Simulation summary

rutile (TiO₂), Mo replacing Ti (MoTi) | HSE06 | Mo–O nearest-neighbour bond length for charge +2 1.87 Å | Mo off-site displacement, q = +2 0.02 Å | Mo–O nearest-neighbour bond length for charge +1 1.88 Å | Mo off-site displacement, q = +1 0.02 Å | Mo–O nearest-neighbour bond length for charge 0 1.98 Å | Mo off-site displacement, q = 0 0.00 Å
indium zinc oxide (amorphous, 1 In per 5 Zn), Zn atom (with a share of the trapped electrons; neighbours O at 1.98, 2.00 and 2.13 Å; nearest metal Zn at 2.56 Å; 1.74 Å from the defect) at an O vacancy (charge 0; the missing O was bonded to 4 Zn; nearest metals Zn at 1.7 Å, Zn at 1.9 Å, Zn at 2.1 Å, Zn at 2.8 Å and Zn at 2.9 Å) | r2SCAN ΔSCF (remark: not checked against measurements; a learned potential made the glass; it may ionize in a larger cell) | Zn 2p chemical shift in binding energy, referenced to the average of all Zn sites in the defect-free film -0.34 eV